We ran r²SCAN on a self-supporting film (orientation (001), thickness 1.7 nm) of titanium disilicide (TiSi2) in Fddd, no. 70 (with a the shortest axis and c the longest, 8 atomic layers, with 5.1 F atoms/nm² adsorbed in an ordered layer on the top face, 300 K, current along [100]) (remark: not checked against measurements) and found that its conductance per unit width in the ballistic limit is 10.0 G₀/nm, its ballistic conductance per unit cross-sectional area is 0.457 ×10¹⁵ S/m², its bulk-normalized ballistic conductance per area is 0.682, its electrical conductivity normalized to the bulk value for the same constant relaxation time is 0.505 and its ballistic conductance normalised by that of the bare film for the same transport direction is 0.877. When a self-supporting film (orientation (111), thickness 1.15 nm) of tantalum metal (Ta) in Im-3m, no. 229 (12 atomic layers, 300 K, current along [1-21]) is calculated with RPBE on rescaled r2SCAN geometries (remark: not checked against measurements; functionals differ widely on its moments), the conductance per unit width in the ballistic limit is 8.30 G₀/nm, the ballistic conductance per unit cross-sectional area is 0.556 ×10¹⁵ S/m², the bulk-normalized ballistic conductance per area is 0.327 and the electrical conductivity normalized to the bulk value for the same constant relaxation time is 0.121. We ran PBEsol on rescaled r2SCAN geometries on a self-supporting film (orientation (110), thickness 0.41 nm) of iridium (Ir) in Fm-3m, no. 225 (3 atomic layers, 300 K, current along [1-10]) (remark: not checked against measurements) and found that its conductance per unit width in the ballistic limit is 8.57 G₀/nm, its ballistic conductance per unit cross-sectional area is 1.63 ×10¹⁵ S/m², its bulk-normalized ballistic conductance per area is 0.799 and its electrical conductivity normalized to the bulk value for the same constant relaxation time is 0.625. We ran r²SCAN on a self-supporting film (orientation (100), thickness 0.44 nm) of cobalt disilicide (CoSi2) in Fm-3m, no. 225 (3 atomic layers, both faces Si-terminated, 300 K, current along [001]) (remark: not checked against measurements) and found that its conductance per unit width in the ballistic limit is 7.78 G₀/nm, its ballistic conductance per unit cross-sectional area is 1.36 ×10¹⁵ S/m², its bulk-normalized ballistic conductance per area is 1.72 and its electrical conductivity normalized to the bulk value for the same constant relaxation time is 1.78. When a self-supporting film (orientation (110), thickness 1.79 nm) of tungsten (W) in Im-3m, no. 229 (8 atomic layers, 300 K, current along [001]) is calculated with PBEsol + non-self-consistent spin-orbit coupling on rescaled r2SCAN geometries (remark: not checked against measurements), the conductance per unit width in the ballistic limit is 23.8 G₀/nm, the ballistic conductance per unit cross-sectional area is 1.03 ×10¹⁵ S/m², the bulk-normalized ballistic conductance per area is 1.16 and the electrical conductivity normalized to the bulk value for the same constant relaxation time is 0.982. We ran r²SCAN on a free-standing 0.63 nm thick (100) film of Mo in Im-3m (4 atomic layers, with 10.1 H atoms/nm² adsorbed in an ordered layer on the top face, 300 K, current along [001]) (remark: not checked against measurements) and found that its width-normalized ballistic conductance at ΔEF = -0.2 eV is 9.29 G₀/nm, its width-normalized ballistic conductance at ΔEF = -0.1 eV is 9.36 G₀/nm, its width-normalized ballistic conductance at ΔEF = +0.1 eV is 7.81 G₀/nm and its width-normalized ballistic conductance at ΔEF = +0.2 eV is 7.08 G₀/nm. When a self-supporting film (orientation (111), thickness 0.74 nm) of nickel monoaluminide (NiAl) in Pm-3m, no. 221 (9 atomic layers, both faces Al-terminated, with 7.1 F atoms/nm² adsorbed in an ordered layer on the top face, 300 K, current along [1-21]) is calculated with r²SCAN (remark: not checked against measurements), the conductance per unit width in the ballistic limit is 8.54 G₀/nm, the ballistic conductance per unit cross-sectional area is 0.890 ×10¹⁵ S/m², the bulk-normalized ballistic conductance per area is 0.850, the electrical conductivity normalized to the bulk value for the same constant relaxation time is 0.791 and the ballistic conductance normalised by that of the bare film for the same transport direction is 0.941. When a free-standing 1.72 nm thick (111) film of ZrN in Fm-3m (13 atomic layers, both faces Zr-terminated, 300 K, current along [10-1]) is calculated with RPBE on rescaled r2SCAN geometries (remark: not checked against measurements; functionals differ widely on its moments), the conductance per unit width in the ballistic limit is 13.9 G₀/nm, the ballistic conductance per unit cross-sectional area is 0.623 ×10¹⁵ S/m², the bulk-normalized ballistic conductance per area is 0.559, the electrical conductivity normalized to the bulk value for the same constant relaxation time is 0.274 and the relative contribution of the majority spin channel to the total ballistic conductance is 44 %. When a self-supporting film (orientation (111), thickness 0.95 nm) of elemental silver (Ag) in Fm-3m, no. 225 (4 atomic layers, 300 K, current along [1-21]) is calculated with PBEsol on rescaled r2SCAN geometries (remark: not checked against measurements), the conductance per unit width in the ballistic limit is 10.8 G₀/nm, the ballistic conductance per unit cross-sectional area is 0.895 ×10¹⁵ S/m², the bulk-normalized ballistic conductance per area is 1.01 and the electrical conductivity normalized to the bulk value for the same constant relaxation time is 0.984. When a self-supporting film (orientation (100), thickness 1.17 nm) of niobium phosphide (NbP) in I41md, no. 109 (7 atomic layers, 300 K, current along [010]) is calculated with PBEsol on rescaled r2SCAN geometries (remark: not checked against measurements; functionals differ widely on its moments; very sensitive to the Fermi level), the conductance per unit width in the ballistic limit is 4.03 G₀/nm, the ballistic conductance per unit cross-sectional area is 0.269 ×10¹⁵ S/m², the bulk-normalized ballistic conductance per area is 4.17 and the electrical conductivity normalized to the bulk value for the same constant relaxation time is 2.10. When a self-supporting film (orientation (10-10), thickness 1.9 nm) of osmium (Os) in P63/mmc, no. 194 (16 atomic layers, both faces Os-terminated and cut 0.79 Å above the next layer, 300 K, current along [0001]) is calculated with PBEsol + non-self-consistent spin-orbit coupling on rescaled r2SCAN geometries (remark: not checked against measurements; functionals differ widely on its moments), the width-normalized ballistic conductance at ΔEF = -0.2 eV is 23.0 G₀/nm, the width-normalized ballistic conductance at ΔEF = -0.1 eV is 21.0 G₀/nm, the width-normalized ballistic conductance at ΔEF = +0.1 eV is 22.7 G₀/nm and the width-normalized ballistic conductance at ΔEF = +0.2 eV is 22.0 G₀/nm. When a self-supporting film (orientation (0001), thickness 1.11 nm) of molybdenum phosphide (MoP) in P-6m2, no. 187 (7 atomic layers, both faces P-terminated, 300 K, current along [11-20]) is calculated with r²SCAN (remark: not checked against measurements; very sensitive to the Fermi level), the conductance per unit width in the ballistic limit is 3.74 G₀/nm, the ballistic conductance per unit cross-sectional area is 0.260 ×10¹⁵ S/m², the bulk-normalized ballistic conductance per area is 0.434 and the electrical conductivity normalized to the bulk value for the same constant relaxation time is 0.254. We ran PBEsol on rescaled r2SCAN geometries on a self-supporting film (orientation (110), thickness 1.06 nm) of AlIr in Pm-3m, no. 221 (5 atomic layers, with 7.9 H atoms/nm² adsorbed in an ordered layer on the top face, 300 K, current along [1-10]) (remark: not checked against measurements) and found that its width-normalized ballistic conductance at ΔEF = -0.2 eV is 7.06 G₀/nm, its width-normalized ballistic conductance at ΔEF = -0.1 eV is 6.36 G₀/nm, its width-normalized ballistic conductance at ΔEF = +0.1 eV is 5.45 G₀/nm and its width-normalized ballistic conductance at ΔEF = +0.2 eV is 5.26 G₀/nm. We ran RPBE on rescaled r2SCAN geometries on a self-supporting film (orientation (100), thickness 0.72 nm) of copper (Cu) in Fm-3m, no. 225 (4 atomic layers, with 7.8 Cl atoms/nm² adsorbed in an ordered layer on the top face, 300 K, current along [001]) (remark: not checked against measurements) and found that its conductance per unit width in the ballistic limit is 6.43 G₀/nm, its ballistic conductance per unit cross-sectional area is 0.678 ×10¹⁵ S/m², its bulk-normalized ballistic conductance per area is 0.645, its electrical conductivity normalized to the bulk value for the same constant relaxation time is 0.445 and its ballistic conductance normalised by that of the bare film for the same transport direction is 0.652. When a self-supporting film (orientation (110), thickness 0.63 nm) of ruthenium aluminide (RuAl) in Pm-3m, no. 221 (3 atomic layers, with 7.9 N atoms/nm² adsorbed in an ordered layer on the top face, 300 K, current along [001]) is calculated with r²SCAN (remark: not checked against measurements), the conductance per unit width in the ballistic limit is 6.01 G₀/nm, the ballistic conductance per unit cross-sectional area is 0.736 ×10¹⁵ S/m², the bulk-normalized ballistic conductance per area is 0.581, the electrical conductivity normalized to the bulk value for the same constant relaxation time is 0.379 and the ballistic conductance normalised by that of the bare film for the same transport direction is 0.718. When a self-supporting film (orientation (111), thickness 1.43 nm) of gold (Au) in Fm-3m, no. 225 (6 atomic layers, 300 K, current along [1-21]) is calculated with PBEsol + non-self-consistent spin-orbit coupling on rescaled r2SCAN geometries (remark: not checked against measurements), the width-normalized ballistic conductance at ΔEF = -0.2 eV is 15.3 G₀/nm, the width-normalized ballistic conductance at ΔEF = -0.1 eV is 15.6 G₀/nm, the width-normalized ballistic conductance at ΔEF = +0.1 eV is 15.9 G₀/nm and the width-normalized ballistic conductance at ΔEF = +0.2 eV is 16.4 G₀/nm. We ran r²SCAN on a self-supporting film (orientation (010), thickness 0.72 nm) of platinum silicide (PtSi) in Pnma, no. 62 (4 atomic layers, 300 K, current along [001]) (remark: not checked against measurements) and found that its conductance per unit width in the ballistic limit is 3.78 G₀/nm, its ballistic conductance per unit cross-sectional area is 0.405 ×10¹⁵ S/m², its bulk-normalized ballistic conductance per area is 1.04 and its electrical conductivity normalized to the bulk value for the same constant relaxation time is 0.563. We ran r²SCAN on a free-standing 1.17 nm thick (10-10) film of Ru in P63/mmc (10 atomic layers, both faces Ru-terminated and cut 0.78 Å above the next layer, with 8.7 O atoms/nm² adsorbed in an ordered layer on the top face, 300 K, current along [0001]) (remark: not checked against measurements; magnetic here, unlike the bulk, perhaps spuriously; functionals differ widely on its moments) and found that its conductance per unit width in the ballistic limit is 12.4 G₀/nm, its ballistic conductance per unit cross-sectional area is 0.819 ×10¹⁵ S/m², its bulk-normalized ballistic conductance per area is 0.487, its electrical conductivity normalized to the bulk value for the same constant relaxation time is 0.244, its relative contribution of the majority spin channel to the total ballistic conductance is 51 % and its ballistic conductance normalised by that of the bare film for the same transport direction is 0.763. We ran PBEsol on rescaled r2SCAN geometries on a free-standing 0.85 nm thick (100) film of TiN in Fm-3m (4 atomic layers, 300 K, current along [001]) (remark: not checked against measurements) and found that its width-normalized ballistic conductance at ΔEF = -0.2 eV is 10.1 G₀/nm, its width-normalized ballistic conductance at ΔEF = -0.1 eV is 10.5 G₀/nm, its width-normalized ballistic conductance at ΔEF = +0.1 eV is 13.5 G₀/nm and its width-normalized ballistic conductance at ΔEF = +0.2 eV is 14.2 G₀/nm. We ran RPBE on rescaled r2SCAN geometries on a free-standing 1.05 nm thick (110) film of RhAl in Pm-3m (5 atomic layers, with 8 O atoms/nm² adsorbed in an ordered layer on the top face, 300 K, current along [1-10]) (remark: not checked against measurements) and found that its conductance per unit width in the ballistic limit is 4.12 G₀/nm, its ballistic conductance per unit cross-sectional area is 0.299 ×10¹⁵ S/m², its bulk-normalized ballistic conductance per area is 0.713, its electrical conductivity normalized to the bulk value for the same constant relaxation time is 0.430 and its ballistic conductance normalised by that of the bare film for the same transport direction is 0.781. When a self-supporting film (orientation (111), thickness 0.71 nm) of scandium trialuminide (Al3Sc) in Pm-3m, no. 221 (3 atomic layers, 300 K, current along [10-1]) is calculated with PBEsol on rescaled r2SCAN geometries (remark: not checked against measurements), the width-normalized ballistic conductance at ΔEF = -0.2 eV is 4.85 G₀/nm, the width-normalized ballistic conductance at ΔEF = -0.1 eV is 2.70 G₀/nm, the width-normalized ballistic conductance at ΔEF = +0.1 eV is 4.53 G₀/nm and the width-normalized ballistic conductance at ΔEF = +0.2 eV is 5.22 G₀/nm. When a self-supporting film (orientation (110), thickness 0.99 nm) of copper dialuminide (CuAl2) in I4/mcm, no. 140 (9 atomic layers, both faces Al-terminated and cut 1.35 Å above the next Al layer, with 4.9 F atoms/nm² adsorbed in an ordered layer on the top face, 300 K, current along [1-1-1]) is calculated with RPBE on rescaled r2SCAN geometries (remark: not checked against measurements), the conductance per unit width in the ballistic limit is 7.96 G₀/nm, the ballistic conductance per unit cross-sectional area is 0.611 ×10¹⁵ S/m², the bulk-normalized ballistic conductance per area is 0.629, the electrical conductivity normalized to the bulk value for the same constant relaxation time is 0.405 and the ballistic conductance normalised by that of the bare film for the same transport direction is 0.633. When a free-standing 1.46 nm thick (100) film of PtAl in P213 (12 atomic layers, both faces Al/Pt-terminated and cut 0.92 Å above the next Al/Pt layer, 300 K, current along the less conductive in-plane <100> axis) is calculated with PBEsol + non-self-consistent spin-orbit coupling on rescaled r2SCAN geometries (remark: not checked against measurements), the width-normalized ballistic conductance at ΔEF = -0.2 eV is 4.09 G₀/nm, the width-normalized ballistic conductance at ΔEF = -0.1 eV is 4.54 G₀/nm, the width-normalized ballistic conductance at ΔEF = +0.1 eV is 4.75 G₀/nm and the width-normalized ballistic conductance at ΔEF = +0.2 eV is 5.36 G₀/nm. We ran PBEsol + non-self-consistent spin-orbit coupling on rescaled r2SCAN geometries on a self-supporting film (orientation (001), thickness 1.95 nm) of molybdenum disilicide (MoSi2) in I4/mmm, no. 139 (15 atomic layers, both faces Si-terminated and cut 1.29 Å above the next Mo layer, 300 K, current along [010]) (remark: not checked against measurements) and found that its width-normalized ballistic conductance at ΔEF = -0.2 eV is 6.27 G₀/nm, its width-normalized ballistic conductance at ΔEF = -0.1 eV is 4.75 G₀/nm, its width-normalized ballistic conductance at ΔEF = +0.1 eV is 5.90 G₀/nm and its width-normalized ballistic conductance at ΔEF = +0.2 eV is 7.29 G₀/nm. We ran PBEsol on rescaled r2SCAN geometries on a self-supporting film (orientation (111), thickness 0.92 nm) of aluminum (Al) in Fm-3m, no. 225 (4 atomic layers, 300 K, current along [1-21]) (remark: not checked against measurements) and found that its width-normalized ballistic conductance at ΔEF = -0.2 eV is 15.6 G₀/nm, its width-normalized ballistic conductance at ΔEF = -0.1 eV is 16.2 G₀/nm, its width-normalized ballistic conductance at ΔEF = +0.1 eV is 16.7 G₀/nm and its width-normalized ballistic conductance at ΔEF = +0.2 eV is 17.1 G₀/nm. We ran r2SCAN on rescaled PBEsol geometries on a self-supporting film (orientation (10-10), thickness 0.43 nm) of cobalt (Co) in P63/mmc, no. 194 (4 atomic layers, both faces Co-terminated and cut 0.71 Å above the next layer, 300 K, current along [1-210]) (remark: not checked against measurements) and found that its conductance per unit width in the ballistic limit is 8.46 G₀/nm, its ballistic conductance per unit cross-sectional area is 1.53 ×10¹⁵ S/m², its bulk-normalized ballistic conductance per area is 1.44, its electrical conductivity normalized to the bulk value for the same constant relaxation time is 1.45 and its relative contribution of the majority spin channel to the total ballistic conductance is 41 %. When a self-supporting film (orientation (001), thickness 0.39 nm) of tungsten disilicide (WSi2) in I4/mmm, no. 139 (3 atomic layers, both faces Si-terminated and cut 1.29 Å above the next W layer, 300 K, current along [110]) is calculated with PBEsol + non-self-consistent spin-orbit coupling on rescaled r2SCAN geometries (remark: not checked against measurements; a lower magnetic state may have been missed), the conductance per unit width in the ballistic limit is 5.79 G₀/nm, the ballistic conductance per unit cross-sectional area is 1.15 ×10¹⁵ S/m², the bulk-normalized ballistic conductance per area is 8.72 and the electrical conductivity normalized to the bulk value for the same constant relaxation time is 6.29. We ran RPBE on rescaled PBEsol geometries on a self-supporting film (orientation (110), thickness 0.69 nm) of platinum (Pt) in Fm-3m, no. 225 (5 atomic layers, 300 K, current along [1-10]) (remark: not checked against measurements) and found that its width-normalized ballistic conductance at ΔEF = -0.2 eV is 15.3 G₀/nm, its width-normalized ballistic conductance at ΔEF = -0.1 eV is 16.6 G₀/nm, its width-normalized ballistic conductance at ΔEF = +0.1 eV is 15.6 G₀/nm and its width-normalized ballistic conductance at ΔEF = +0.2 eV is 14.6 G₀/nm. When a self-supporting film (orientation (100), thickness 0.76 nm) of metallic rhodium (Rh) in Fm-3m, no. 225 (4 atomic layers, with 6.9 F atoms/nm² adsorbed in an ordered layer on the top face, 300 K, current along [001]) is calculated with r²SCAN (remark: not checked against measurements; magnetic here, unlike the bulk, perhaps spuriously; functionals differ widely on its moments), the conductance per unit width in the ballistic limit is 14.5 G₀/nm, the ballistic conductance per unit cross-sectional area is 1.47 ×10¹⁵ S/m², the bulk-normalized ballistic conductance per area is 0.619, the electrical conductivity normalized to the bulk value for the same constant relaxation time is 0.362, the relative contribution of the majority spin channel to the total ballistic conductance is 46 % and the ballistic conductance normalised by that of the bare film for the same transport direction is 0.830. We ran PBEsol on rescaled r2SCAN geometries on a self-supporting film (orientation (100), thickness 0.77 nm) of nickel monosilicide (NiSi) in Pnma, no. 62 (12 atomic layers, both faces Si-terminated and cut 0.87 Å above the next Ni layer, with 5.4 N atoms/nm² adsorbed in an ordered layer on the top face, 300 K, current along [010]) (remark: not checked against measurements; partly reconstructed from the ideal cut) and found that its width-normalized ballistic conductance at ΔEF = -0.2 eV is 5.66 G₀/nm, its width-normalized ballistic conductance at ΔEF = -0.1 eV is 5.24 G₀/nm, its width-normalized ballistic conductance at ΔEF = +0.1 eV is 7.50 G₀/nm and its width-normalized ballistic conductance at ΔEF = +0.2 eV is 7.08 G₀/nm.